First-principles data

At the HISS level, a Cr atom occupying a Mg lattice site (Cr_Mg) in magnesia (space group Fm-3m) (net magnetization 3 μB (q = +1), 4 μB (q = 0)) (remark: such values missed their lab check) shows a vertical emission energy if radiative (electron capture at charge +1) of 1.04 eV, a vertical photoionization energy (electron release from charge 0) of 4.67 eV, a vertical emission energy if radiative (hole capture at charge 0) of 3.14 eV and a vertical photoionization energy (hole release from charge +1) of 6.77 eV.
At the r2SCAN molecular dynamics level, one impact of a neutral 25 eV Ar atom on F-exchanged β-Si₃N₄(0001) (6.0 NH₂ and 6.0 NH per nm², 4.0 NH₂→F exchanges per nm²) (target at 0 K, bombarded at normal incidence, line of incidence 1.43 Å from F (0.2 Å below the surface) and 1.64 Å from H (0.8 Å below), depth zero at the highest host atom, negative on the vacuum side) (remark: one trajectory, not a mean) shows a gain in potential energy (at 41.9 fs) of 11.78 eV, a gain in potential energy (at 64.4 fs) of 16.78 eV, a gain in potential energy (at 120.1 fs) of 12.73 eV, a gain in potential energy (at 165.5 fs) of 7.62 eV, a gain in potential energy (at 202.3 fs) of 8.80 eV and a gain in potential energy (at 237 fs) of 6.46 eV.
According to r2SCAN ΔSCF, the Pt interstitial (Ptᵢ) in zinc-blende gallium(III) arsenide (charge 0, atom: As with 4 Ga at 2.43 to 2.63 Å and 1 Pt at 2.51 Å, 2.5 Å from the defect) (remark: such values missed their lab check; one k-point can split like atoms by about 0.3 eV) has a core-level As 3d binding-energy shift (relative to the perfect crystal) of -0.14 eV, an initial-state part of the As 3d shift (relative to the perfect crystal) of -0.02 eV and a final-state (screening) part of the As 3d shift (relative to the perfect crystal) of -0.12 eV.
According to PBE0-D3(BJ)/SMD//B3LYP-D4, Ge-Si bond breaking by H2O, with assistance from NH₃, in the water-solvated GeH(SiH₃)(OH)-SiH₃ cluster model of SiGe (3 additional explicit H₂O, etchant at 1 mol L⁻¹, associative reaction path) (remark: this method missed its lab check; ωB97M-V's barriers for Ge and SiGe are far above those from measured etch rates) has a Gibbs energy barrier at 25 °C (largest rise from the reactants or any minimum reached first) of 119.3 kJ/mol and a log10 of the Eyring rate per bond in s⁻¹ (25 °C, 1 mol/L of etchant) of -8.1.